Calculated properties

compound, space group, case, theory, remark, result
Li3Ca3Pr3Mg17Zn3, R3m, -, r2SCAN meta-GGA, 4f levels left out, calculated band gap 0.00 eV
NaSbTe2, R-3m, neutral Sb vacancy, r2SCAN+rVV10, -, ΔM_tot per vacancy 0.00 Bohr magnetons
rhombohedral Ba2CuSi (barium copper silicide), "R3m, rhombohedral", -, r2SCAN+rVV10, -, ΔEf -0.31 eV atom⁻¹
triclinic Ir6Pt2B8IBr2(001) surface, "P-1, triclinic", -, r2SCAN meta-GGA, -, WF 5.57 eV
triclinic Mg8Hg3TcTe12 (magnesium mercury technetium telluride), "P1, triclinic", -, r2SCANh, -, calculated band gap 2.01 eV
monoclinic Sc3Mo8N16 (scandium molybdenum nitride), "P2/m, monoclinic", -, r2SCAN meta-GGA, -, calculated density 6.59 g/cm^3; E_hull (compound itself excluded from the hull) 93 meV/atom; E_coh per atom 5.83 eV atom⁻¹; total density of states (TDOS) at EF 0.17 per eV per atom
InAlAs2, Pna21, -, HSE06 hybrid DFT, -, calculated Eg (direct) 1.60 eV; calculated band gap with SOC 1.49 eV
SnGe3(SeO3)8, R-3, As on Se's site, "r2SCAN+rVV10, against HSE06's band edges", -, acceptor CTL w.r.t. VBM 2.55 eV; depth ΔE of the deepest defect level from the closer of Ec and Ev 2.52 eV
trigonal Rh-Au-In compound RhAuIn3(11-20) surface, "P3m1, trigonal", -, "learned potential, on a structure that it relaxed and DFT didn't", -, "ML-potential ΔE_ads(CO) on the ML-relaxed, not DFT-relaxed, structure -1.33 eV"
monoclinic Sr2BiInO6 (strontium bismuth indium oxide), "P21/c, monoclinic", -, r2SCAN+rVV10, -, calculated density 7.01 g/cm^3; E_hull (compound itself excluded from the hull) -30 meV/atom; E_coh per atom 4.82 eV atom⁻¹
tetragonal Na-Ta-Pd compound NaTaPd6, "P4/mmm, tetragonal", He_i defect, r2SCAN meta-GGA, -, Δμ_tot of the cell upon incorporation of a single He atom 0.00 Bohr magnetons
tetragonal NaCu15Zn8Sn8S32, "P-4, tetragonal", -, r2SCANh, -, ΔEf -0.63 eV atom⁻¹
cubic ScAlF6 (scandium aluminum fluoride), "Fm-3m, cubic", -, PBE0, -, total magnetic moment per atom 0.00 μB per atom
Bi2SnS4, R-3m, -, r2SCAN meta-GGA, -, shear elastic modulus 17 GPa; E 41 GPa
monoclinic Cu(BF4)F2, "C2/m, monoclinic", start: r²SCAN, spin-polarised G₀W₀@r2SCAN, -, G0W0 quasiparticle energy of the lowest unoccupied d level measured from EC (r2SCAN start) 0.00 eV
cubic YTa26C27 (yttrium tantalum carbide), "Fm-3m, cubic", -, r2SCAN meta-GGA, -, calculated density 14.01 g/cm^3; E_hull (compound itself excluded from the hull) 8 meV/atom; E_coh per atom 8.39 eV atom⁻¹; total density of states (TDOS) at EF 0.29 per eV per atom
tetragonal Mn-Al compound Mn9Al, "P4/nmm, tetragonal", -, r2SCAN meta-GGA, -, shear elastic modulus 54 GPa; E 131 GPa
monoclinic La6(NH2)2As5, "P21/c, monoclinic", -, r2SCAN+D4, -, shear elastic modulus 26 GPa; E 63 GPa
rhombohedral Zr30In5CBi18, "R-3m, rhombohedral", -, r2SCAN meta-GGA, -, total magnetic moment per atom 0.00 μB per atom
orthorhombic HfZr2TaC2N2(100) surface, "Cmmm, orthorhombic", -, r2SCAN meta-GGA, -, surface energy per unit area 1.59 J/m2
monoclinic Cd5Zn(OH)S5Cl, "P21/m, monoclinic", -, HSE06+D3, -, calculated band gap 2.52 eV
trigonal RbLi2Sc3O6 (rubidium lithium scandium oxide), "P-3m1, trigonal", gap: HSE06, "the Bethe-Salpeter equation (on r2SCAN's bands, from HSE06's gap)", -, "E_opt (lowest bright exciton, band gap from HSE06) 4.99 eV"
monoclinic Li2Mg5In2O9 (lithium magnesium indium oxide), "C2/m, monoclinic", H_i defect, the study of a defect in DD-RSH-CAM (with r2SCAN+rVV10's lattice and size correction), -, DD-RSH-CAM defect formation energy of the +1 hydrogen interstitial at the valence band edge (relative to gaseous H2) -3.05 eV
tetragonal ScTaSi2O8, "I-4m2, tetragonal", H_i defect, "the study of a defect (r2SCAN, against HSE06's band edges, with one trapped carrier's self-interaction removed)", -, ΔHf of the defect at EF = E_VBM + Eg/2 in its most favorable growth limit 0.75 eV
SrCu3Al2, Cmmm, -, r2SCAN meta-GGA, -, compression modulus 85 GPa
(CH4)(S8), P2, -, HSE06 hybrid DFT, -, calculated band gap 3.05 eV
tetragonal Zr3Co4Si4 (zirconium cobalt silicide), "I4/mmm, tetragonal", -, DFT-LDA, -, total magnetic moment per atom 0.00 μB per atom
LuNiSn, Pnma, (101) surface, r2SCAN meta-GGA, "on (101), nearest to Ni", CH4 dissociated-state energy with the fragments next to each other (r2SCAN meta-GGA) -1.09 eV
Zr13Hg6N8, P-3m1, -, "r2SCAN, quasi-harmonic to first order", -, "mean linear thermal expansion coefficient at room temperature from r2SCAN 8.7 ppm/°C; mean linear CTE (300–1000 K, r2SCAN) 9.4 ppm/°C; average Grüneisen parameter at room temperature (r2SCAN) 1.71; (∂P/∂T)_V at room temperature (r2SCAN) 3.87 MPa/K"
hexagonal KTaSeS, "P63mc, hexagonal", -, r2SCAN+rVV10, -, shear elastic modulus 50 GPa; E 124 GPa
Sc4GeSi2Te, Cmcm, (010) surface, r2SCAN+rVV10, -, surface energy per unit area 0.27 J/m2
triclinic CdAl3SnAs5 (cadmium aluminum tin arsenide), "P1, triclinic", -, r2SCAN meta-GGA, -, total magnetic moment per atom 0.00 μB per atom